Computed values

crystal  space group  system  method  remark  result  experiment
stishovite (SiO2)  -  uniaxially strained by -2.4% along [110]  BKS (force field)  -  E(ε) − E(0) 9.260 meV atom⁻¹; uniaxial stress (+ tensile, − compressive) -16.64 GPa  -
B1 InN  -  cell parameters taken from HfN  DFT (LDA)  -  Hill-averaged Poisson ratio 0.286; polycrystalline longitudinal sound velocity 7.294 km/s; aggregate shear-wave velocity VS 3.994 km/s; Debye temperature derived from elastic moduli 592.9 K  unstrained InN (P63mc): Debye temperature 660 K (298 K)
cubic yttrium aluminum nitride YAl3N4  Pm-3m, #221  -  DFT-PBEsol  -  atomic volume 10.3 Å³ per atom  -
HfZrPdAl  F-43m  -  PET-OMat-S (machine-learned potential)  -  atomic volume 18.7 Å³ per atom  -
monoclinic silver chromium oxide AgCrO2  C2/m, #12  cell parameters taken from NaCrO2  DFT-PBEsol  -  average distance from each atom to its closest neighbor 2.066 Å; ⟨d⟩ from the Ag site to its 6 NNs 2.401 Å  -
rock-salt VC  -  -  SevenNet-0 (machine-learned potential)  -  stiffness matrix element C11 376.4 GPa; stiffness matrix element C12 245.3 GPa; stiffness matrix element C44 -18.29 GPa  -
tetragonal indium aluminum antimonide InAlSb2  P-4m2, #115  +3% [001]/[110] shear strain  PET-MAD-S 1.6 (machine-learned potential)  without LO-TO splitting  ω_max(Γ) 308 cm^-1  -
GeHf5N8  Pm  -  DFT-PBE  -  Debye temperature derived from elastic moduli 313.6 K  -
rhombohedral PbCdSSe  R3m, #160  -  hybrid DFT (HSE06)  -  calculated band-gap energy 1.15 eV  -
tetragonal potassium lanthanum tin oxide KLaSn2O6  P4/mmm, #123  biaxially strained by +2% in the (110) plane  HSE03  -  calculated minimum direct band gap 2.579 eV  -
zinc-blende AlP  F-43m  +1.5% uniaxial strain along [001]  DFT (LDA)  without LO-TO splitting  ω_max(Γ) 439 cm^-1  unstrained AlP (sphalerite, F-43m): zone-centre TO phonon 439 cm⁻¹ (298 K)
tetragonal sodium lanthanum tin oxide NaLaSn2O6  P4/mmm, #123  -  DFT-PBEsol  without LO-TO splitting  ω_max(Γ) 760 cm^-1  -